Computed values

hybrid DFT (HSE06) gives trigonal NbVN (P31m) a calculated electronic band gap of 0.00 eV.